Calculated properties

A15 Nb3Pb
functional: r2SCAN
highest Γ-point phonon frequency of the simulation cell: 183.1 1/cm

SnSiC2 (space group P-4m2)
functional: LDA
highest Γ-point phonon frequency of the simulation cell: 736.8 1/cm

SiGe3 (space group P-4m2)
functional: PET-OMat-S (machine-learned potential)
highest Γ-point phonon frequency of the simulation cell: 384.0 1/cm
ΔE_mix vs. Fd-3m Si and Fd-3m Ge: 17.03 meV per atom

Al3BN4 (space group P-43m)
functional: PET-OMAD-S (machine-learned potential)
highest Γ-point phonon frequency of the simulation cell: 774.1 1/cm
energy of mixing ΔE_mix (reference states: BN and AlN, both in space group F-43m): 212.6 meV per atom

In2Ga2TeSe3 (space group Fmm2)
functional: PET-OMAD-S (machine-learned potential)
highest Γ-point phonon frequency of the simulation cell: 255.4 1/cm

BaSrTi2O6 (space group I4mm)
functional: PBE
highest Γ-point phonon frequency of the simulation cell: 770.5 1/cm

Pb2ZrSnO6 (space group Fm-3m)
functional: SevenNet-l3i5 (machine-learned potential)
highest Γ-point phonon frequency of the simulation cell: 773.5 1/cm

ordered YSc0.5AlIn1.5N4 (space group Cmm2)
functional: PET-OMAD-S (machine-learned potential)
highest Γ-point phonon frequency of the simulation cell: 697.5 1/cm

Zn4S3O (space group P-43m)
functional: MACE-MPA-0 (machine-learned potential)
highest Γ-point phonon frequency of the simulation cell: 380.4 1/cm
energy of mixing ΔE_mix (reference states: ZnO and ZnS, both in space group F-43m): 63.58 meV per atom

zincblende Si0.5Ge0.5
functional: r2SCAN
highest Γ-point phonon frequency of the simulation cell: 417.6 1/cm

ordered MgSn0.75Si0.25N2 (space group P3m1)
functional: PBEsol
highest Γ-point phonon frequency of the simulation cell: 931.3 1/cm
energy of mixing ΔE_mix (reference states: MgSiN2 and MgSnN2, both in space group P3m1): -5.787 meV per atom

ordered PbSn0.5Ge0.5Cl4 (space group P2/m)
functional: PET-OMat-S (machine-learned potential)
highest Γ-point phonon frequency of the simulation cell: 204.0 1/cm

chalcopyrite magnesium germanium diphosphide
functional: PBEsol+D3
highest Γ-point phonon frequency of the simulation cell: 396.7 1/cm

ordered Hf0.5Zr0.5SnO4 (space group Pmm2)
functional: PBEsol
highest Γ-point phonon frequency of the simulation cell: 939.9 1/cm
energy of mixing ΔE_mix (reference states: HfSnO4 and ZrSnO4, both in space group Pmma): 0.032 meV per atom

Zr3TaC4 (space group Pm-3m)
functional: MACE-MPA-0 (machine-learned potential)
highest Γ-point phonon frequency of the simulation cell: 581.7 1/cm
energy of mixing ΔE_mix (reference states: TaC and ZrC, both in space group Fm-3m): -6.795 meV per atom

Cu7AuAg4Sn4 (space group P-43m)
functional: PET-OMat-S (machine-learned potential)
highest Γ-point phonon frequency of the simulation cell: 176.7 1/cm